{"formula": "CsGdCdTe3", "sg": "Cmcm", "xc": "r2SCAN+rVV10", "remark": "without LO-TO splitting", "highest zone-center phonon [cm-1]": 167}